Crystal  System  Method  Nuclear quadrupole coupling constant (NQCC) of gallium-69 [MHz]  Voronoi spin population of the atom [electrons]
alpha-gallium nitride  arsenic–iron defect pair (As_N–Fe_Ga), charge -1, spin 2, about C1 symmetry, nucleus: Ga with 4 N at 1.94 to 1.95 Å, 4.64 Å from the atom with the most spin  DD-PBE0 on HSE06 geometries  1.73  0.009